DFT results

At the r2SCAN+rVV10 level, a slab model of the orthorhombic Pca21 Hf0.5Zr0.5O2 (001) surface (free-standing, 6 cation layers) (polar axis c, Hf and Zr in alternate planes, with 1 × (O added as a peroxide) on each face per 26 Å² cell, faces named by its polarization as cut) (remark: not checked against measurements; the film left that phase as it relaxed, and what it became depends on the search; the k-mesh can miss a band edge) shows an ionization energy at the positive polar face of 7.02 eV, an ionisation energy I of the surface with negative bound charge of 7.02 eV, a P+ surface electron affinity of 3.14 eV, an EA (negative polar face) of 3.14 eV and a calculated energy gap (counting any surface states) of 3.88 eV.
At the r2SCAN+rVV10 level, a free-standing (-111) film of 5 cation layers cut from monoclinic (P21/c) HfO2 (at +3% biaxial strain, bare) (remark: not checked against measurements; the k-mesh can miss a band edge) shows a mean ionization potential (IP) of the top and bottom surfaces of 6.72 eV, an electron affinity χ (two-surface average) of 2.42 eV and a calculated energy gap (counting any surface states) of 4.30 eV.
According to r2SCAN+rVV10, a slab model of the tetragonal ZrO2 (100) surface (P42/nmc, free-standing, 3 cation layers) (indices in the a, b, c = 3.6, 3.6, 5.2 Å setting, adsorbate-free) (remark: not checked against measurements; the film left that phase as it relaxed, and what it became depends on the search; the k-mesh can miss a band edge) has an E_vac − E_VBM at the surface with the higher E_vac of 7.63 eV, an ionization potential (IP) at the face with the lower vacuum level of 7.54 eV, an electron affinity of the surface with the higher vacuum level of 3.24 eV, an electron affinity Eea of the termination with the lower vacuum energy of 3.15 eV and a calculated energy gap (counting any surface states) of 4.39 eV.